compound, space group, theory, remark, result
Cu4Si, "Imma, no. 74", r2SCAN, -, intraband plasma frequency 6.61 eV; root-mean-square Fermi velocity 8.50 ×10⁵ m/s; ρλ 10.2 ×10⁻¹⁶ Ω m²; lowest plasma frequency ωp 6.08 eV; Drude plasma energy (maximum over directions) 7.06 eV; electrical resistivity times electron mean free path (ρ·λ) for transport along the best axis 8.96 ×10⁻¹⁶ Ω m²
RhMnO4, "P21/c, no. 14", r²SCAN+U, -, elastic stiffness constant C46 -51.9 GPa
Ga3PtTa2, "P63/mmc, no. 194", r2SCAN, -, partial DOS of Ta 5d states at EF per eV and Ta atom 0.55; partial DOS of Pt 5d states at EF per eV and Pt atom 0.21; partial DOS of Ga 4s states at EF per eV and Ga atom 0.010; partial DOS of Ga 4p states at EF per eV and Ga atom 0.11
MgAg2Li2Cl6, "C2/m, no. 12", r2SCAN, -, m*_DOS (electrons) 0.44 mₑ; effective density of states in the conduction band at 300 K 7.2e+18 per cm³; spacing of the two lowest CBs 1.82 eV; mh* 2.5 mₑ; DOS effective mass m*_DOS (holes) 7.1 mₑ; effective density of states in the valence band at 300 K 4.8e+20 per cm³
MgAgGa, P-62m, r2SCAN, -, small-sphere absorption in water over the 400–700 nm range 8.3 μm²/μm³; small-sphere absorption in water over the 700–1350 nm range 3.8 μm²/μm³
C2H8CdN4O8Re2S2, "P21/c, no. 14", r²SCAN+rVV10, -, electric field gradient (EFG) Vzz at cadmium nuclei -17.2 ×10²¹ V/m²; EFG asymmetry (Cd) 0.29; electric field gradient (EFG) Vzz at rhenium nuclei -6.81 ×10²¹ V/m²; EFG asymmetry (Re) 0.91; magnitude of the Re quadrupole coupling constant 320 MHz; highest nuclear quadrupole resonance frequency of rhenium 85.8 MHz
Au3Hf2, "I4/mmm, no. 139", r2SCAN, -, formation enthalpy -0.54 eV atom⁻¹
MoTiP2, "P-3m1, no. 164", r2SCAN, -, shear modulus of elasticity 121 GPa; Young's modulus of elasticity 297 GPa; Poisson ratio 0.22; crystallographic density Dx 5.78 g/cc; inverse volume compressibility 171 GPa; A^U 1.2
Sn5Ag2Ca5, "C2/m, no. 12", r2SCAN, -, small-sphere absorption in water over the 400–700 nm range 14 μm²/μm³; small-sphere absorption in water over the 700–1350 nm range 8.3 μm²/μm³
Y3Cu2Au, P-3m1, r2SCAN, -, formation enthalpy -0.45 eV atom⁻¹
TiNi2Cu, Pmmn, r2SCAN, -, shear modulus of elasticity 71.3 GPa; Young's modulus of elasticity 191 GPa; Poisson ratio 0.34; crystallographic density Dx 8.05 g/cc; inverse volume compressibility 194 GPa; A^U 0.45
Sc3Ag2In, P4/mmm, r2SCAN, -, bulk modulus 84 GPa
TlH3As4O12, "P1, no. 1", r2SCAN, -, E_hull 0.0 meV per atom; E_coh 3.94 eV atom⁻¹; crystallographic density Dx 4.61 g/cc; formation energy per atom including spin-orbit coupling -1.194 eV atom⁻¹
AlAuNb4, "Cmmm, no. 65", r2SCAN, -, shear modulus of elasticity 58.9 GPa; Young's modulus of elasticity 158 GPa; Poisson ratio 0.34; crystallographic density Dx 9.48 g/cc; inverse volume compressibility 167 GPa; A^U 0.16
Sc6PSe2S3, C2/m, r2SCAN, "metallic, and in good metals electrons carry most of the heat", Pugh's ductility index (B/G) 1.64; compressional wave velocity 6.47 km/s; transverse sound velocity 3.75 km/s; average sound speed v_avg 4.16 km/s; ΘD 466 K; minimum lattice thermal conductivity 1.1 W/mK
ZrTaZn6, P4/mmm, r2SCAN, -, calculated bandgap 0.00 eV
Ca2MnO7P, "Cm, no. 8", r²SCAN+U, -, elastic stiffness constant C46 27.4 GPa
Rh6MoW, "P-6m2, no. 187", r2SCAN, -, intraband plasma frequency 4.70 eV; root-mean-square Fermi velocity 3.86 ×10⁵ m/s; ρλ 9.56 ×10⁻¹⁶ Ω m²; lowest plasma frequency ωp 4.57 eV; Drude plasma energy (maximum over directions) 4.95 eV; electrical resistivity times electron mean free path (ρ·λ) for transport along the best axis 8.04 ×10⁻¹⁶ Ω m²
C10H9ClN2O4, "P21, no. 4", r²SCAN+rVV10, -, volume 9.8 Å^3/atom
ReCsF8, "P4/nmm, no. 129", r2SCAN, -, E_hull 0.0 meV per atom; E_coh 4.02 eV atom⁻¹; crystallographic density Dx 4.95 g/cc; formation energy per atom including spin-orbit coupling -2.483 eV atom⁻¹
PtPd4Mg, "Cmmm, no. 65", r2SCAN, -, mean imaginary dielectric constant ε₂ due to interband transitions at wavelengths of 800 to 2500 nm 57
Ga2NiSr, "Cmcm, no. 63", r2SCAN, -, Ni 3d orbital occupancy per atom 8.9; occupied Ni 3d band center relative to the Fermi level -1.86 eV; Ga 4s orbital occupancy per atom 1.3; occupied Ga 4s band center relative to the Fermi level -6.44 eV; Ga 4p orbital occupancy per atom 2.5; occupied Ga 4p band center relative to the Fermi level -2.79 eV
Ga6Pd5, "Immm, no. 71", r2SCAN, -, unscreened Drude plasma energy 4.91 eV; smallest eigenvalue of the unscreened plasma frequency tensor 4.50 eV; lowest plasmon energy 13.47 eV; plasmonic figure of merit −ε′/ε″ at 633 nm 0.54; solar absorptance of an opaque sample 34 %; luminous transmittance of a 10 nm thick film 29 %
Ga4PtIr, "I41/amd, no. 141", r2SCAN, -, "CIELAB lightness L* 85; a* 7; CIELAB b* (+ yellow, − blue) 25; metric chroma C*ab 25"
Al6Ga12V, "R-3, no. 148", r2SCAN, -, nearest-neighbour Ga–Al distance 2.59 Å; nearest-neighbour V–Ga distance 2.72 Å
NaPH2Se2, "C2/m, no. 12", r²SCAN+rVV10, -, nearest-neighbour P–H distance 1.42 Å; nearest-neighbour P–Se distance 2.15 Å; nearest-neighbour Na–H distance 2.93 Å
MnCoNi2, P4/mmm, r2SCAN, -, total magnetic moment per atom 1.72 μB per atom
TaRhBaO6, "P312, no. 149", r2SCAN, -, E_hull 119 meV per atom; E_coh 5.83 eV atom⁻¹; crystallographic density Dx 6.20 g/cc; formation energy per atom including spin-orbit coupling -2.222 eV atom⁻¹
Ca2RhAg3, R-3m, r2SCAN, -, "CIELAB lightness L* 85; a* -3; CIELAB b* (+ yellow, − blue) 0.00; metric chroma C*ab 3"
Mg3Hg, P63/mmc, r2SCAN, -, partial DOS of Hg 5d states at EF per eV and Hg atom 0.011
V6YGe6, "P6/mmm, no. 191", r2SCAN, -, unscreened Drude plasma energy 2.33 eV; smallest eigenvalue of the unscreened plasma frequency tensor 1.33 eV; lowest plasmon energy 18.91 eV; solar absorptance of an opaque sample 46 %; luminous transmittance of a 10 nm thick film 27 %; hyperbolic spectral bandwidth Δ(ħω) 0.00 eV
θ-Ni2Si, "P63/mmc, no. 194", r2SCAN, -, hyperbolic spectral bandwidth Δ(ħω) 0.08 eV; mean imaginary dielectric constant ε₂ due to interband transitions at wavelengths of 800 to 2500 nm 19